* cubic perovskite SrTiO₃, Mo-for-Ti substitution, substitution level 1/8: DFT (LDA) (remark: doubtful: it includes the strain energy of another functional's geometry) ΔE_sub 3.99 eV
* ordered Cd₀.₂Hg₀.₈Te [Cm], Al-for-Hg substitution (site 2 of 2), substitution level 1/12: DFT-HSE06 (remark: doubtful) ΔE_sub -0.06 eV
* cubic BaFeO3 [Pm-3m], In substituting for Fe, 1 in 8: DFT-r2SCAN ΔE_sub -0.08 eV
* ZnInPS [R3m], Ga-for-Zn substitution, substitution level 1/7: DFT (LDA) (remark: doubtful: it includes the strain energy of another functional's geometry) ΔE_sub 0.96 eV
* HfIrAl₅ [P4/mmm], Ta-for-Hf substitution, substitution level 1/4: PET-OMat-S (machine-learned potential) ΔE_sub 1.09 eV
* ordered Sr₀.₅Ca₀.₅Ni₂Sn [P6̄m2], Sb-for-Sn substitution, substitution level 1/8: vdW-DF-cx (remark: doubtful: it includes the strain energy of another functional's geometry) ΔE_sub -0.28 eV
* ordered BeSn₀.₅Ge₀.₅P₂ [I4̄], Si-for-Ge substitution, substitution level 1/4: DFT-PBEsol ΔE_sub -0.38 eV
* Sn4BiTe5 [I4/m], I substituting for Te (next to 1 Bi and 5 Sn), 1 in 15: PET-OMAD-S (machine-learned potential) ΔE_sub 0.16 eV
* In₂Si₂O₇ [Fd3̄m], As-for-O substitution (4-fold site), substitution level 1/28: DFT (LDA) (remark: doubtful: it includes the strain energy of another functional's geometry) ΔE_sub 9.39 eV
* Mg₄Y₅Ag [P4/mmm], La-for-Y substitution (site 3 of 3), substitution level 1/20: optB88-vdW (remark: doubtful: it includes the strain energy of another functional's geometry) ΔE_sub 0.13 eV
* Ir₂Zn₂Ga [P4/mbm], In-for-Zn substitution, substitution level 1/12: DFT-HSE06 ΔE_sub 0.21 eV
* W [Pm3̄n], Si at a substitutional site (12-fold site), substitution level 1/32: DFT-PBEsol (remark: doubtful) ΔE_sub 0.00 eV
* ordered Ge₀.₅SiSn₀.₅C [Pmm2], N-for-C substitution (next to 4 Si), substitution level 1/8: DFT-r2SCAN ΔE_sub -0.35 eV
* Pt2CuAl [P4/mmm], Na substituting for Al, 1 in 8: optPBE-vdW ΔE_sub 2.05 eV
* ordered CuGa₀.₅Al₀.₅Te₂ [I4̄2m], Pb-for-Cu substitution, substitution level 1/8: SCAN+rVV10 (remark: doubtful: it includes the strain energy of another functional's geometry) ΔE_sub 1.49 eV
* Ca₂Al₂O₅ [Ima2], Zr-for-Al substitution (4-fold site), substitution level 1/8: DFT-r2SCAN ΔE_sub 2.03 eV
* CuSbTe [Pnma], Mn substituting for Cu, 1 in 8: MACE-MPA-0 (machine-learned potential) ΔE_sub 0.43 eV
* Hf₄AlP [I422], Ti-for-Hf substitution, substitution level 1/16: PET-MAD-S 1.6 (machine-learned potential) ΔE_sub 0.23 eV
* C15 NbCo2 [Fd-3m], Mg substituting for Nb, 1 in 8: DFT-HSE06 (remark: doubtful: it includes the strain energy of another functional's geometry) ΔE_sub -11.29 eV
* LaPt₆Ga₄ [P6̄m2], Li-for-Ga substitution (9-fold site), substitution level 1/12: DFT-r2SCAN ΔE_sub 0.39 eV
* RaSrHfSnO₆ [F4̄3m], La-for-Ra substitution, substitution level 1/4: DFT-r2SCAN (remark: doubtful: the cell's symmetry or starting geometry may have kept it from a lower structure) ΔE_sub 0.95 eV
* Ca3IrIn3Ge2 [P31m], As substituting for Ge, 1 in 6: BEEF-vdW ΔE_sub -1.00 eV
* Ca₂Pd₉Bi [P4/mmm], Pt-for-Pd substitution (site 1 of 4), substitution level 1/18: DFT-HSE06 ΔE_sub 0.32 eV
* Ba₂VS₄ [P2₁/m], Nb-for-vanadium substitution, substitution level 1/4: DFT-PBEsol ΔE_sub 0.11 eV
* Sr2Au4AlSn3 [P-4m2], La substituting for Sr, 1 in 6: DFT-PBEsol ΔE_sub -0.47 eV
* CuSeO₄ [C2/c], Te-for-Se substitution, substitution level 1/6: DFT-r2SCAN (remark: doubtful) ΔE_sub -0.21 eV
* Mg₃PtAl₃Ge₂ [P6̄2m], Si-for-Ge substitution, substitution level 1/6: DFT-r2SCAN ΔE_sub 0.27 eV
* MgY₂Ag [Fm3̄m], Au-for-Ag substitution, substitution level 1/8: DFT-HSE06 ΔE_sub -1.12 eV
* stannite Cu₂CdSiTe₄, Pt-for-Cd substitution, substitution level 1/4: DFT-r2SCAN ΔE_sub 1.31 eV
* L12 TiRh₃, W-for-Ti substitution, substitution level 1/8: DFT-r2SCAN ΔE_sub 1.21 eV
* wollastonite-type CaGeO₃, Mn-for-Ge substitution (site 2 of 3), substitution level 1/6: WC (remark: doubtful: it includes the strain energy of another functional's geometry) ΔE_sub 1.22 eV
* Fr₂KCdF₆ [I4/m], O-for-F substitution (site 1 of 2), substitution level 1/18: DFT-r2SCAN ΔE_sub 3.92 eV